Calculated properties

non-crystalline Ga-Zn oxide of metal composition Ga:Zn = 5:1, O atom (bonded to 3 Ga at 1.87 to 1.89 Å), defect-free, quenched sample 5
functional: LAK on r2SCAN geometries
remark: such values missed their lab check; a learned potential made the glass
C_Q(¹⁷O): 5.51 MHz